Calculated properties

compound; space group; theory; ħω_p (intraband, unscreened) [eV]; minimum unscreened ħω_p over polarizations [eV]; lowest plasmon energy [eV]; −ε_1/ε_2 at 633 nm; solar-weighted absorptance of an optically thick sample [%]; luminous transmittance of a 10 nm thick film [%]
Sr₃RhZn; No. 59; DFT-r2SCAN; 3.12; 2.44; 6.05; 0.11; 45; 33